First-principles data

Q: What does ωB97M-V/SMD//B3LYP-D4 give for the aqueous cleavage of the Si-O bond of Si(OH)2(O⁻)-OSiH3 (a cluster model of SiO2 in an alkali) by HF with H3O⁺ (with 3 extra water molecules treated explicitly, 1 mol L⁻¹ preassembled etchant, via an associative pathway) (remark: this method missed its lab check)?
A: The Gibbs energy change ΔG for forming the prereaction complex from the separated reactants at 25 °C is -74.8 kJ/mol, the G(TS1) − G(separated reactants) for Si–F formation at 25 °C is -42.6 kJ/mol, the free energy of intermediate 1 (adduct) at 25 °C with respect to the separated reactants is -61.8 kJ/mol, the ΔG‡(TS2, H transfer) measured from the separated reactants at 25 °C is -58.8 kJ/mol, the ΔG(IM2) relative to isolated reactants (adduct, T = 25 °C) is -59.8 kJ/mol and the Gibbs free energy of the product complex relative to the separated reactants at 25 °C is -91.8 kJ/mol.

Task: estimate the r²SCAN+rVV10//rev-vdW-DF2 result for the dissociation of adsorbed CNH$_2$ into adsorbed CNH and adsorbed H on the Ru/Si-terminated (110) surface of CsCl-type RuSi (remark: not checked against measurements).
Answer: ΔE$_r$ (each adsorbed species calculated separately) 0.32 eV